r2SCAN+rVV10 gives the added Co atom (originally bonded to 4 Cl) carrying 2 THF on CoCl<sub>2</sub>(10-14) with one added CoCl<sub>2</sub> unit (1.49 nm² cell) a q<sub>Bader</sub>(Co) of 1.26 e, a total Bader charge on the ligands of 0.14 e, an outward atomic displacement of Co of 1.88 Å, a minimum bond length of the Co atom to the surface of 2.25 Å and a number of surface bonds retained by the Co atom of 1.